Q: What does ωB97X-D3(BJ) give for gaseous MoCl5(py) (name: pentachloro(pyridine)molybdenum)?
A: The most positive spin population of an individual chlorine atom from Hirshfeld analysis is 0.07 and the Hirshfeld spin population on the pyridine ligand is 0.02.

Task: estimate the ωB97X-D3(BJ) result for gaseous NbCl5(PMe3)⁺ (doublet, cation of: pentachloro(trimethylphosphine)niobium).
Answer: most positive spin population of an individual chlorine atom from Hirshfeld analysis 0.10 and Hirshfeld spin population of coordinated trimethylphosphine 0.76